Calculated properties

Crystal; Space group; Theory; Average Bader volume of Sc [Å3]; Average Bader volume of V [Å3]; Average Bader volume of Al [Å3]; Average Bader volume of C [Å3]
Sc4V2Al3C3; C2/c, #15; r2SCAN; 10.7; 10.9; 24.6; 14.4